Simulation summary

According to r2SCAN+U+rVV10, monoclinic RbCdFeBr5 (C2/c) has an EFG Vzz (Fe) of 18.3 ×10²¹ V/m² and an asymmetry parameter of the electric field gradient at Fe of 0.10.
According to DFT (r2SCAN), rhombohedral Pt2AuIn4 (R-3m) has a product of resistivity and electron mean free path along the least favourable axis of 13.8 ×10⁻¹⁶ Ω m².
At the DFT (r2SCAN) level, hexagonal Mg2SnN (P63/mmc) shows a Sn 5s contribution to N(EF) in states per eV per Sn atom of 0.060, a Sn 5p contribution to N(EF) in states per eV per Sn atom of 0.69 and a N 2p contribution to N(EF) in states per eV per N atom of 0.095.
According to DFT (r2SCAN), NbRhIrZn (I-4m2) has a 3d-projected electron count per Zn site in the occupied bands of 9.9 and a band center ε_3d − EF of occupied Zn states of -7.43 eV.
At the DFT (r2SCAN) level, monoclinic Cu2ZnSiSe3S (Cm) shows an electron m* (∥ b) of 0.16 mₑ, an electron effective mass at 6° from the a axis of 0.16 mₑ and an effective electron mass at 6° to the ab-plane normal of 0.19 mₑ.
At the r2SCAN+rVV10 level, monoclinic Cs3La2YSe6 (C2/m) shows a mean atoms-in-molecules (AIM) basin volume for Cs of 38.4 Å^3, a mean atoms-in-molecules (AIM) basin volume for La of 22.4 Å^3, a mean atoms-in-molecules (AIM) basin volume for Y of 15.8 Å^3 and a mean atoms-in-molecules (AIM) basin volume for Se of 39.6 Å^3.
At the r2SCAN+rVV10 level, monoclinic Tl3Ce2CrSe6 (C2/m) shows a modulus of the Ce atomic spin moment with SO coupling of 0.97 μB, a modulus of the Cr atomic spin moment with SO coupling of 3.07 μB and a total spin magnetization with SOC of 4.98 μB per formula unit.
According to DFT (r2SCAN), hexagonal Sc3RuPd2Ga3 (P-62m) has a Sc 3d contribution to N(EF) in states per eV per Sc atom of 0.73, a Ru 4d contribution to N(EF) in states per eV per Ru atom of 0.67, a Pd 4d contribution to N(EF) in states per eV per Pd atom of 0.13, a Ga 4s contribution to N(EF) in states per eV per Ga atom of 0.021 and a Ga 4p contribution to N(EF) in states per eV per Ga atom of 0.61.
According to DFT (r2SCAN), CaMo2Ge2C (P4/mmm) has a perceptual lightness L* of 77, an a* value of -2, a CIE b* of 8 and a C*ab of 8.
According to DFT (r2SCAN), tetragonal CaZn4 (I4/mmm) has a Ca 3d contribution to N(EF) in states per eV per Ca atom of 0.69 and a Zn 3d contribution to N(EF) in states per eV per Zn atom of 0.007.
At the r2SCAN+rVV10 level, Na3Cr2ZrTe6 (C2/m) shows a volume magnetization μ0M of 0.25 T and a spin polarization ratio at the Fermi level of 100 %.
At the hybrid DFT (HSE06) level, orthorhombic (O2)Zn2F5 (Cmmm) shows a theoretical VBM–CBM gap of 0.69 eV.
At the DFT (r2SCAN) level, triclinic FeRhIr3 (P-1) shows a theoretical VBM–CBM gap of 0.00 eV.
At the DFT (r2SCAN) level, tetragonal MgTaNi2 (P4/mmm) shows an interband ε2 at 3 eV of 12 and an interband ε2 at 5 eV of 11.
According to DFT (r2SCAN), tetragonal LaNi4As3 (P4/mmm) has an EFG Vzz (La) of 1.26 ×10²¹ V/m², an asymmetry parameter of the electric field gradient at La of 0.00, a size of the La NMR quadrupolar coupling CQ of 6.29 MHz, a highest nuclear quadrupole resonance frequency of lanthanum of 1.35 MHz, an EFG Vzz (Ni) of -1.58 ×10²¹ V/m² and an asymmetry parameter of the electric field gradient at Ni of 0.24.
At the r2SCAN+rVV10 level, C10H12F6FeN4O6S2 (P-1) shows a shear modulus of 6.5 GPa, a Young's modulus of 16.8 GPa, a ν of 0.29, a density ρ of 1.86 g/cm^3, a bulk modulus −V(∂P/∂V) of 12.1 GPa and a universal anisotropy of 1.8.